| Formula | Space group | Case | Functional | Remark | Result |
|---|---|---|---|---|---|
| Ru-Al compound RuAl | #221 | stoichiometric crystal | RPBE + transition-state theory with r2SCAN vibrations | the same calculation in r2SCAN missed its lab check on diffusion in compounds; uses lower magnetic states in which it wasn't relaxed; a lower path may exist | activation energy for net-transport (not tracer) diffusion of Ru at 300 °C 3.37 eV; log₁₀ of the Ru diffusivity for net mass transport (not the tracer diffusivity) in cm²/s at 100 °C -47.0; log₁₀ of the Ru diffusivity for net mass transport (not the tracer diffusivity) in cm²/s at 300 °C -31.1; log₁₀ of the Ru diffusivity for net mass transport (not the tracer diffusivity) in cm²/s at 400 °C -26.7 |
| Ru | #194 | - | RPBE + transition-state theory with r2SCAN vibrations | the same calculation in r2SCAN missed its lab check on diffusion in compounds, but not in pure metals | local Arrhenius slope −k_B ∂ln D/∂(1/T) at 300 °C for net-transport, non-tracer D of Ru within the basal plane 4.91 eV; log10[D_Ru (cm² s⁻¹)] for net mass transport, not tracer diffusion, at 100 °C, ⊥ c -65.8; log10[D_Ru (cm² s⁻¹)] for net mass transport, not tracer diffusion, at 300 °C, ⊥ c -42.7; log10[D_Ru (cm² s⁻¹)] for net mass transport, not tracer diffusion, at 400 °C, ⊥ c -36.2 |